Simulation summary

Calculations on gaseous HfCpF3⁻ (doublet, anion of: (cyclopentadienyl)trifluorohafnium) with ωB97X-D3(BJ) (remark: the ion is at best metastable) yield a Hirshfeld charge on the Hf atom of 0.47 e, a Hirshfeld charge on the cyclopentadienyl ligand of -0.39 e, a least positive Hirshfeld charge on one F atom of -0.37 e, a most positive Hirshfeld charge on one F atom of -0.36 e, a Hirshfeld spin population on the Hf atom of 0.75 and a Hirshfeld spin population on the cyclopentadienyl ligand of 0.18.